* CsLaPbF6 in P3: r2SCAN (remark: doubtful) hole effective mass (harmonic mean over directions) 3.385 m_e
* RbScTe2 in P-3m1: r2SCAN hole effective mass (harmonic mean over directions) 0.317 m_e
* RbIF6 in R-3m: r2SCAN+D3(BJ)-ATM hole effective mass (harmonic mean over directions) 3.430 m_e
* CaMgC4 in Cmmm: r2SCAN hole effective mass (harmonic mean over directions) 1.392 m_e
* LaSeF in P63mc: SCAN hole effective mass (harmonic mean over directions) 2.024 m_e
* CsRbAuP in P21/m: r2SCAN hole effective mass (harmonic mean over directions) 1.133 m_e
* In2Te5 in I4/m: MVS hole effective mass (harmonic mean over directions) 0.556 m_e
* Ga2SeSTe in Cc: r2SCAN (remark: doubtful) hole effective mass (harmonic mean over directions) 0.552 m_e
* Zn6S5Te in Cm: r2SCAN+D4 hole effective mass (harmonic mean over directions) 0.352 m_e
* Al2Ga2N3P in Cm: HSE06 hole effective mass (harmonic mean over directions) 0.354 m_e, alloy formation enthalpy from the Cm parent compounds Ga4N3P and Al4N3P -25.17 meV/atom
* CsLiCdO2 in P3m1: r2SCAN (remark: doubtful) hole effective mass (harmonic mean over directions) 1.443 m_e
* ordered Ga0.4Sc0.4Al0.2N in R3m: PBEsol hole effective mass (harmonic mean over directions) 0.649 m_e
* Cu3TaSe3Te in R3m: AM05 hole effective mass (harmonic mean over directions) 0.512 m_e
* Ca4SiGeO8 in F222: PBEsol hole effective mass (harmonic mean over directions) 1.677 m_e, G_Hill 44.15 GPa, isotropic Young's modulus in the Voigt–Reuss–Hill (VRH) scheme 115.7 GPa, frequency of the highest optical mode at Γ in the computed cell 885.9 cm-1, Poisson's ratio νH in the Hill approximation 0.310, longitudinal acoustic velocity (polycrystalline average) 6.822 km/s
* LiSn2I5 in C2: optB88-vdW hole effective mass (harmonic mean over directions) 0.433 m_e, G_Hill 7.06 GPa, isotropic Young's modulus in the Voigt–Reuss–Hill (VRH) scheme 18.02 GPa, Poisson's ratio νH in the Hill approximation 0.276, longitudinal acoustic velocity (polycrystalline average) 2.257 km/s
* rock-salt CsF in Fm-3m, +1.6% uniaxial strain along [001], other dimensions held: r2SCAN hole effective mass (harmonic mean over directions) 1.987 m_e, energy difference ΔE with respect to the unstrained lattice 0.671 meV/atom, tension-positive uniaxial stress 0.748 GPa
* ScTaN2O in Pmc21: PBEsol hole effective mass (harmonic mean over directions) 0.660 m_e, G_Hill 37.21 GPa, isotropic Young's modulus in the Voigt–Reuss–Hill (VRH) scheme 103.3 GPa, Poisson's ratio νH in the Hill approximation 0.388, longitudinal acoustic velocity (polycrystalline average) 5.184 km/s
* Na2AgTlBr5Cl in P1: PBEsol (remark: doubtful: the gap is so narrow that the bands may be inverted) hole effective mass (harmonic mean over directions) 1.097 m_e
* LiAgTa2O6 in R3: PBEsol (remark: doubtful) hole effective mass (harmonic mean over directions) 1.884 m_e
* MgAg2SnS4 in P-42m: MVS hole effective mass (harmonic mean over directions) 0.628 m_e
* Ba2Bi2O2Te3 in C2/m: LDA hole effective mass (harmonic mean over directions) 0.332 m_e
* NaAgPbSnCl6 in R3: r2SCAN+SOC hole effective mass (harmonic mean over directions) 3.452 m_e, alloy formation enthalpy from the R3 parent compounds Na2PbSnCl6 and Ag2PbSnCl6 3.479 meV/atom
* MnMg3Se4 in P-42m: r2SCAN (remark: doubtful) hole effective mass (harmonic mean over directions) 0.950 m_e
* ordered SbScSe1.5S0.5Te in Cm: rVV10 hole effective mass (harmonic mean over directions) 0.434 m_e, frequency of the highest optical mode at Γ in the computed cell 258.8 cm-1, alloy formation enthalpy from the Cm parent compounds SbScSe2Te and SbScS2Te -11.65 meV/atom
* Rb2ThSnS4 in P2/m: PBEsol (remark: doubtful) hole effective mass (harmonic mean over directions) 0.514 m_e
* ordered K1.5Rb0.5PdO2 in Cm: r2SCAN (remark: doubtful) hole effective mass (harmonic mean over directions) 2.031 m_e
* LaLuY2O6 in Pm: r2SCAN+D3(BJ) (remark: doubtful) hole effective mass (harmonic mean over directions) 1.206 m_e
* AgGaSe2O8 in C2/m: TASK (remark: doubtful) hole effective mass (harmonic mean over directions) 4.664 m_e
* ZrSe2Cl2 in P-1: HLE17 (remark: doubtful) hole effective mass (harmonic mean over directions) 3.174 m_e
* Rb2InBiCl6 in R3: r2SCAN hole effective mass (harmonic mean over directions) 0.348 m_e
* CsBiS2 in R3m: mTASK hole effective mass (harmonic mean over directions) 1.641 m_e
* Rb4HIBr2 in P2/m: SCAN+rVV10 (remark: doubtful) hole effective mass (harmonic mean over directions) 6.760 m_e